With DFT (PBEsol), we obtain for neutral antisite copper on the aluminum sublattice (CuAl) (site 2 of 4) in CuAl7 (space group C2/m) (supercell size: 32 atoms, chemical potential limit: Cu-rich) a defect formation enthalpy ΔH_f of -0.1 eV. With MACE-MPA-0 (machine-learned potential), we obtain for a neutral chlorine vacancy defect (VCl) in a sheet of CdCl2 (Cl-rich, in-plane ε_xx = ε_yy = +0.8%, 36 atoms per cell) a defect formation enthalpy ΔH_f of 2.7 eV. Calculations on a neutral oxygen vacancy defect (VO) (next to 2 Si) in TiSi2O6 (space group C222) (36-site supercell, all Δμ = 0 relative to the elemental phases) with SevenNet-0 (machine-learned potential) yield a defect formation enthalpy ΔH_f of 5.7 eV. Calculations on neutral antisite tellurium on the selenium sublattice (TeSe) in W2SeTe3 (space group P3m1) (24-site supercell, all Δμ = 0 relative to the elemental phases) with PET-OMat-S (machine-learned potential) (remark: doubtful: it includes the strain energy of another functional's geometry) yield a defect formation enthalpy ΔH_f of 0.7 eV.